Fe₃Ni₂Rh₂ (C2/m) by HSE06 => calculated energy gap 0.00 eV
CsGeVI₆ (C2) by HSE06 => calculated smallest direct gap 0.66 eV, calculated band gap with SOC 0.50 eV
Ta2V3Mo6 (C2/m) by r2SCAN => net spin moment 0.00 Bohr magnetons per atom
Ba₂ZnSc(BO₃)₃ (P1̄) by r2SCAN shifted to the HSE06 gap => refractive index in the long-wavelength limit 1.75, high-frequency dielectric constant 3.08, optical constant n at 589 nm 1.78, long-wavelength refractive-index anisotropy 0.054, birefringence at 589 nm 0.058, Abbe number 53
Ba₂P₂TeO₉ (P1̄) by r2SCAN shifted to the HSE06 gap => 589 nm refractive index along an indicatrix axis inclined at 24° to a 1.73, refractive index for 589 nm light polarised at an angle of 53° to the b-axis 1.81, refractive index n for 589 nm light polarised at 35° to the c axis 1.82
Ru₉Al₃B₈ (P6̄2m) by r2SCAN => unscreened free-carrier plasma energy ħω_p 3.25 eV, lowest of the three principal unscreened plasma energies 1.48 eV, opaque-surface solar absorptance α_sol 50 %, visible transmittance T_vis at a film thickness of 10 nm 24 %, bandwidth of hyperbolic dispersion 0.56 eV, mean interband ε″ (800–2500 nm) 16
Y₃Cu₂Ag (P4/mmm) by r2SCAN => density of states at the Fermi level 0.55 per eV per atom
TlCdMoF₇ (Cmcm) by r2SCAN+U => net spin moment 0.20 Bohr magnetons per atom
Rb₂HfBr₂F₄ (I4/mmm) by r2SCAN+rVV10 shifted to the HSE06 gap => refractive index in the long-wavelength limit 1.58, high-frequency dielectric constant 2.48, optical constant n at 589 nm 1.59, long-wavelength refractive-index anisotropy 0.097, birefringence at 589 nm 0.108, Abbe number 45
HfFe₄P₂ (P4₂/mnm) by r2SCAN => principal component of the electric field gradient at the hafnium site 2.24 ×10²¹ V/m², hafnium electric field gradient (EFG) asymmetry parameter 0.67, Hf quadrupolar coupling magnitude 183 MHz, maximum hafnium nuclear quadrupole resonance (NQR) frequency 37.3 MHz, principal component of the electric field gradient at the iron site -2.35 ×10²¹ V/m², iron electric field gradient (EFG) asymmetry parameter 0.28
Sn₂SeBrCl (P2/c) by r2SCAN+rVV10 shifted to the HSE06 gap => refractive index in the long-wavelength limit 2.70, high-frequency dielectric constant 7.29, optical constant n at 589 nm 3.13, long-wavelength refractive-index anisotropy 0.315, birefringence at 589 nm 0.519, E_onset (direct absorption, α = 1/μm) 1.76 eV
Cu₂Pd₃O₈ (C2/m) by HSE06 => maximum absolute site-projected moment within Cu spheres 0.76 μB
LaRh₂SnGe (P4/nmm) by r2SCAN => Ge 4p electron count per atom (filled states) 2.7, occupied Ge 4p band center relative to the Fermi level -3.46 eV
C₇H₄BClF₃KO (P2₁/c) by r2SCAN+rVV10 => K 3p electron count per atom (filled states) 6.0, barycentre of the filled part of the K 3p band referenced to the valence band edge E_v -12.20 eV, H 1s electron count per atom (filled states) 0.7, barycentre of the filled part of the H 1s band referenced to the valence band edge E_v -5.77 eV, B 2p electron count per atom (filled states) 1.1, barycentre of the filled part of the B 2p band referenced to the valence band edge E_v -6.98 eV
Cs₃SbSe₄ (Pnma) by r2SCAN+rVV10 => average volume of cesium atoms by Bader partitioning 39.7 Å3, average volume of antimony atoms by Bader partitioning 22.1 Å3, average volume of selenium atoms by Bader partitioning 43.0 Å3
CaMgCu4 (F-43m) by r2SCAN => colour parameter L* 87, color coordinate a* -2, CIELAB yellow-blue coordinate b* 15, C* 15